orthorhombic AlLa2 in Pnma / r2SCAN meta-GGA / states at the Fermi level per eV per atom of its element (La 5d): 0.78 / states at the Fermi level per eV per atom of its element (La 4f): 0.097 / states at the Fermi level per eV per atom of its element (Al 3p): 0.32
LaNiCuSi2 in I-4m2 / r2SCAN meta-GGA / reflectance (450 nm): 44 % / reflectance (550 nm): 41 % / reflectance (633 nm): 41 % / reflectance (650 nm): 42 %
tetragonal Zn3NiSc4 in P4/mmm / r2SCAN meta-GGA / mean Bader basin volume (Sc): 11.9 Å³ / mean Bader basin volume (Ni): 22.4 Å³ / mean Bader basin volume (Zn): 23.9 Å³
cubic AlGaCuNi in F-43m / r2SCAN meta-GGA / colour CIELAB (L*): 81 / colour CIELAB (a*): -1 / colour CIELAB (b*): -2 / colour CIELAB (C*): 3
Mn3O2F4 in C2 / r2SCAN+U / magnetisation: 1.43 T / spin polarisation at Fermi level: 100 %
monoclinic AlPd2Ba2 in C2/c / r2SCAN meta-GGA / plasma frequency: 2.37 eV / rms Fermi velocity: 4.62 ×10⁵ m/s / resistivity times mean free path: 43.7 ×10⁻¹⁶ Ω m² / lowest plasma frequency: 1.68 eV / highest plasma frequency: 3.15 eV / resistivity times mean free path along best axis: 26.7 ×10⁻¹⁶ Ω m²
monoclinic CuLa3O6 in P2/m / r2SCAN meta-GGA / mean Bader charge (La): 2.12 e / mean Bader charge (Cu): 1.22 e / mean Bader charge (O): -1.26 e
MnAuSb2 in Pm / r2SCAN meta-GGA / nearest neighbours (Au–Sb): 2.85 Å / nearest neighbours (Mn–Sb): 2.86 Å